We ran r2SCAN+rVV10 on Ba$_{2}$HgAsP in Cmc2$_{1}$ and found that its effective electron mass in the b direction is 0.15 m₀, its electron effective mass along c is 0.23 m₀ and its effective electron mass in the a direction is 0.25 m₀.